DFT results

CaF2-type PtGa2; r2SCAN; net moment 0.00 μB/atom